Calculated properties

- TiV2Mo (F-43m), silver substituting for molybdenum, with 25% silver: HSE06 hybrid DFT DOS within ~0.4 eV of E_F 1.030 states/eV per atom
- HfTiCu (P4/mmm): PET-MAD-S 1.6 (machine-learned potential) C44 85.92 GPa, Poisson's ratio (Hill) 0.291, speed of sound (longitudinal, polycrystalline) 4.434 km/s, polycrystalline shear wave velocity 2.406 km/s, θ_D from elastic constants 311.7 K
- ζ′-Au5Sn, sodium substituting for gold (next to 10 Au and 2 Sn), 1 of 20 replaced: DFT (PBEsol) ΔE_sub -0.54 eV
- BaPb2SrO4 (Cmmm): r2SCAN meta-GGA ΔH_f -1.97 eV/atom
- Mg5Cu, (10-10) thin film, ~9 Å thick ({11-20} of the parent hexagonal lattice): TM DOS within ~0.2 eV of E_F 0.442 states/eV per atom
- Ta2SnO6 (C2/c), germanium substituting for tin, 1 of 4 replaced: r2SCAN meta-GGA ΔE_sub 0.52 eV
- HfCu4Zn4 (I4/mmm), (100) surface, 8.4 Å film: N12 (remark: doubtful: it includes the strain energy of another functional's geometry) specific surface energy 1.53 J m⁻²
- Zr5TiN6 (C2/m), neutral titanium-on-zirconium antisite defect (site 3 of 3), 36-site supercell: DFT (PBEsol) DOS within ~0.4 eV of E_F 0.385 states/eV per atom
- Pb3Sn2Se4Te (R3m), (11-20) surface, 6.5 Å film: HSE06 hybrid DFT theoretical smallest direct gap 0.976 eV
- BaMg2Sn2 (P4/nmm): r2SCAN meta-GGA ΔH_f -0.58 eV/atom
- CoAl3 (P63/mmc), (0001) face, 15.0 Å thick film: r²SCAN+rVV10 specific surface energy 1.91 J m⁻²
- FeCo5 (P-3m1), (10-10) face, 10.2 Å thick film: HSE12s (remark: doubtful: the cells may differ in a second way, such as a distortion that only some of them made, so their differences needn't come from the stated change) DOS within ~0.2 eV of E_F 0.245 states/eV per atom, degree of spin polarisation around E_F -19.27 %, largest atomic spin magnetic moment 3.346 μB